Formula & Symmetry & Method & Remark & Result \\
\hline
GeTaCSn & P3m1 & SevenNet-l3i5 (machine-learned potential) & doubtful: it relaxed to a cell whose proportions differ from the given one's by over 8% & energy of formation 0.39 eV per atom \\
Hg2STe & R3m, rhombohedral & LDA & - & volume 29.0 Å³ per atom \\
Cu3Au-type ScPt3 & - & PET-OMat-S (machine-learned potential) & - & bulk modulus 195 GPa \\
Fe3PO4F3 & R3 & PBE+U & - & largest spin moment on one atom 3.750 μB \\